1. BaAl5O9 [P63/mmc], S substituting for O (site 1 of 3), 1 in 18: MACE-MPA-0 (machine-learned potential) ΔE_sub 2.7 eV